Pt(111)/a-ZrO$_{2}$/Pt(111) stack, interface-1; r²SCAN (remark: one small model of the interface; the same calculation in HSE06 failed its lab check on electron barriers); p-type SBH, E$_{F}$ − E$_{VBM}$(oxide): 1.58 eV
W(110)/a-HfO$_{2}$/W(110) stack, interface-2; GGA-PBEsol (remark: one small model of the interface; the same calculation in HSE06 failed its lab check on electron barriers); p-type SBH, E$_{F}$ − E$_{VBM}$(oxide): 2.94 eV
a stack of amorphous HfO2 between Ru(0001) electrodes, interface 2; r²SCAN (remark: one small model of the interface; the same calculation in HSE06 failed its lab check on electron barriers); p-type SBH, E$_{F}$ − E$_{VBM}$(oxide): 2.27 eV
amorphous Al$_{2}$O$_{3}$ sandwiched between W(110) electrodes, with extra oxygen at an areal density of 6.2 atoms/nm², interface-1; GGA-PBEsol (remark: one small model of the interface; the same calculation in HSE06 failed its lab check on electron barriers); p-type SBH, E$_{F}$ − E$_{VBM}$(oxide): 2.94 eV
stack of monoclinic HfO2(010) between TiN(001) electrodes, interface-2; HSE (remark: one small model of the interface; this method failed its lab check on electron barriers); p-type SBH, E$_{F}$ − E$_{VBM}$(oxide): 4.63 eV
Ti$_{3}$AlC(001)/amorphous HfO$_{2}$/Ti$_{3}$AlC(001) MIM structure, interface-2; r²SCAN (remark: one small model of the interface; the same calculation in HSE06 failed its lab check on electron barriers); p-type SBH, E$_{F}$ − E$_{VBM}$(oxide): 3.84 eV
stack of orthorhombic Hf0.5Zr0.5O2 between W(001) electrodes, interface-1; GGA-PBEsol (remark: one small model of the interface; the same calculation in HSE06 failed its lab check on electron barriers); p-type SBH, E$_{F}$ − E$_{VBM}$(oxide): 3.28 eV
a stack of amorphous Al2O3 between Mo(110) electrodes, interface 2; LAK (remark: one small model of the interface; the same calculation in HSE06 failed its lab check on electron barriers); p-type SBH, E$_{F}$ − E$_{VBM}$(oxide): 3.03 eV
a stack of monoclinic HfO2(001) between TaC(001) electrodes, interface 2; LAK (remark: one small model of the interface; the same calculation in HSE06 failed its lab check on electron barriers); p-type SBH, E$_{F}$ − E$_{VBM}$(oxide): 4.06 eV
stack of monoclinic HfO2(010) between Pt(111) electrodes, interface-1; LAK (remark: one small model of the interface; run without spin; the same calculation in HSE06 failed its lab check on electron barriers); p-type SBH, E$_{F}$ − E$_{VBM}$(oxide): 2.42 eV
TiN(001)/amorphous ZrO$_{2}$/TiN(001) MIM structure, interface-1; HSE (remark: one small model of the interface; this method failed its lab check on electron barriers); p-type SBH, E$_{F}$ − E$_{VBM}$(oxide): 4.07 eV